According to r2SCAN, for its lowest face, Sr4IrO6 (R-3c, rhombohedral) has a surface energy of 0.90 J/m² and an ionisation energy of the face of 2.41 eV.